First-principles data

CaMgRh2Ge2 [P-3m1]; PBEsol; lowest Γ-point phonon frequency excluding acoustic modes (imaginary reported as negative): 107.6 1/cm; 300 K lattice-scattering resistivity in the basal plane: 15.26 μΩ·cm; phonon-limited resistivity along the c axis at 300 K: 49.77 μΩ·cm; total EPC strength λ: 0.415; electronic mean free path ℓ at 300 K: 7.235 nm
Rh2CdIn3 [Fmmm]; HSE06; lowest Γ-point phonon frequency excluding acoustic modes (imaginary reported as negative): 30.43 1/cm
CsLiOsO4 [I-4, tetragonal]; r2SCAN; lowest Γ-point phonon frequency excluding acoustic modes (imaginary reported as negative): 66.27 1/cm
FrAu3S2 [P-3m1, trigonal]; r2SCAN; lowest Γ-point phonon frequency excluding acoustic modes (imaginary reported as negative): 35.08 1/cm; average high-frequency dielectric constant: 4.944; n_∞ (orientational average): 2.224; double refraction (n_e − n_o): -0.424
Bi2Sb2S3Te3 [R-3m, rhombohedral]; r2SCAN+D3(BJ); lowest Γ-point phonon frequency excluding acoustic modes (imaginary reported as negative): 16.12 1/cm
Hg2AsI2 [P-1, triclinic], pressurized to 6 GPa; rVV10; lowest Γ-point phonon frequency excluding acoustic modes (imaginary reported as negative): 26.58 1/cm
In5NP2As2 [R3m, rhombohedral]; GAM; lowest Γ-point phonon frequency excluding acoustic modes (imaginary reported as negative): 36.34 1/cm
CoPtSi4 [P4/mmm, tetragonal]; LDA; lowest Γ-point phonon frequency excluding acoustic modes (imaginary reported as negative): 134.2 1/cm